Calculated properties

baddeleyite-type hafnium(IV) oxide, W–Al defect pair (W_Hf–Al_Hf), charge -2, spin 3/2, about C1 symmetry, nucleus: O with 3 Hf at 2.14 to 2.27 Å and 1 W at 2.20 Å, 2.2 Å from the atom with the most spin | DD-PBE0 on HSE06 geometries | ¹⁷O A_iso: -2.48 MHz | A_dip(¹⁷O) (A∥ = A_iso + 2A_dip): 1.70 MHz | e²qQ/h for ¹⁷O: -1.08 MHz | N↑ − N↓ in the atom's Voronoi cell: 0.087 electrons